Simulation summary

[r2SCAN] marcasite-type cobalt ditelluride: magnetization M = 0.33 μ_B/atom
[r²SCAN+U] AgCrO2(SO4) in P21/m: magnetization M = 0.00 μ_B/atom
[r²SCAN+rVV10] LiCu₃I₄ in P-43m: magnetization M = 0.00 μ_B/atom
[r2SCAN] CeGdNi2 in Amm2: magnetization M = 1.99 μ_B/atom
[r2SCAN] Li₆YSb₃ in Immm: magnetization M = 0.00 μ_B/atom
[PBE] LiEu4B3N6 in Im-3m: magnetization M = 2.00 μ_B/atom
[r2SCAN] Ag₃ReO₅ in P-3: magnetization M = 0.00 μ_B/atom
[r2SCAN] UHf₄N₅ in I4/m: magnetization M = 0.00 μ_B/atom
[PBE] KSmGeSe₄ in P2₁ (remark: 4f moments left out): magnetization M = 0.00 μ_B/atom
[r²SCAN+rVV10] Sr3BiN in Pm-3m: magnetization M = 0.00 μ_B/atom
[r²SCAN+U] FeSO₅ in P-1: magnetization M = 0.00 μ_B/atom
[PBE] LiMg₃MnTe₅ in C222₁: magnetization M = 0.40 μ_B/atom
[r²SCAN+rVV10] CaCuO2 in P4/mmm: magnetization M = 0.00 μ_B/atom
[r2SCAN] LiCoO2 in C2/m: magnetization M = 0.25 μ_B/atom
[r2SCAN] LiGdAl₄ in F-43m: magnetization M = 0.00 μ_B/atom
[PBE] Ba2PtSi3 in P6/mmm: magnetization M = 0.00 μ_B/atom